Sn4SiTe6 (space group Cc) / r²SCAN+rVV10 / number of 5s electrons per tin atom in filled states: 1.9 / band center ε_5s − E_VBM of occupied Sn states: -6.28 eV / number of 5p electrons per tin atom in filled states: 2.0 / number of 3p electrons per silicon atom in filled states: 2.5 / number of 5s electrons per tellurium atom in filled states: 1.8 / band center ε_5s − E_VBM of occupied Te states: -11.25 eV